Formula; Symmetry; Method; Result
ilmenite-type calcium tin oxide; -; a calculation of effective masses (r2SCAN on HSE06's structure, without spin-orbit coupling); "minimum eigenvalue of the hole effective-mass tensor 3.40 m_e; hole effective mass in the heaviest direction 4.20 m_e; VB1–VB2 splitting at the VBM 0.22 eV; smallest r²SCAN direct gap between the first and second conduction bands near the band edge 3.27 eV; minimum VB1–VB2 splitting over states near the VBM 0.00 eV"
Cu₃In₃Te₄I₄; P-4; r2SCAN+rVV10, averaged at 300 K; average hole effective mass 0.82 m_e